Calculated properties

Task: estimate the HSE06 (partly with r²SCAN force constants) + T-matrix and Boltzmann transport result for Zn_{i} in beta-silicon carbide (charge +2, no free-carrier scattering) (remark: the same calculation in r2SCAN missed its lab check on dopants that give free carriers; the defect's scattering is probably a little low; may not be converged in the phonon mesh).
Answer: 300 K lattice thermal conductivity at a defect density of 1E17 cm-3 538 W/m·K, k_L (300 K, defect conc. 1e18 cm⁻³) 514 W/m·K, phonon thermal conductivity at 300 K and a defect density of 1 × 10¹⁹ cm⁻³ 403 W/m·K and phononic thermal conductivity at 300 K with 1 × 10²⁰ defects per cubic centimeter 211 W/m·K

Q: What does r²SCAN + T-matrix and Boltzmann transport give for N_{i} in carbon (Fd-3m) (charge +1, no free-carrier scattering, 1e20 defects/cm³) (remark: this method missed its lab check on dopants that give free carriers)?
A: The lattice thermal conductivity at 300 K with a boundary scattering length of 20 nm is 59.6 W/m·K, the lattice thermal conductivity at 300 K with a boundary scattering length of 100 nm is 148 W/m·K and the lattice thermal conductivity at 300 K with a boundary scattering length of 1000 nm is 263 W/m·K.

Task: estimate the HSE06 (partly with r²SCAN force constants) + T-matrix and Boltzmann transport result for Y_{Al} in aluminum nitride (neutral, averaged over directions) (remark: the same calculation in r2SCAN missed its lab check).
Answer: 300 K lattice thermal conductivity at a defect density of 1E17 cm-3 338 W/m·K, k_L (300 K, defect conc. 1e18 cm⁻³) 323 W/m·K, phonon thermal conductivity at 300 K and a defect density of 1 × 10¹⁹ cm⁻³ 258 W/m·K, phononic thermal conductivity at 300 K with 1 × 10²⁰ defects per cubic centimeter 133 W/m·K and κ_L at 300 K with 1 × 10²¹ defects/cm³ 41.9 W/m·K

Task: estimate the r²SCAN + T-matrix and Boltzmann transport result for P_{Al} in α-aluminum oxide (neutral, 1e20 defects/cm³) (remark: this method missed its lab check).
Answer: 300 K lattice thermal conductivity k_⊥c 31.8 W/m·K and c-axis lattice thermal conductivity κ_L at 300 K 31.3 W/m·K

Task: estimate the r²SCAN + T-matrix and Boltzmann transport result for Cr_{Ga} in indium gallium zinc oxide (R3m) (ordered model, charge +1, 2 unpaired electrons, no free-carrier scattering, 1e20 defects/cm³, averaged over directions) (remark: this method missed its lab check on dopants that give free carriers; the defect's scattering is probably a little low; leaves out scattering by the defect's spin or reorientation; the real, disordered material conducts heat much less well).
Answer: lattice thermal conductivity at 300 K with a boundary scattering length of 20 nm 5.51 W/m·K, lattice thermal conductivity at 300 K with a boundary scattering length of 100 nm 9.92 W/m·K and lattice thermal conductivity at 300 K with a boundary scattering length of 1000 nm 16.9 W/m·K